When Ti8C3N2 (110) (space group #12) (10.2 Å thick film) is calculated with r²SCAN, the electronic DOS in a window of about ±0.2 eV centered on the Fermi energy is 0.765 states/eV per atom.

We ran vdW-DF3-opt1 on Sb replacing Se (next to 1 Cd and 3 Hg) in Cd2Hg2Se3Te (space group #156) (1/12 substitution) and found that its substitution energy is 1.27 eV.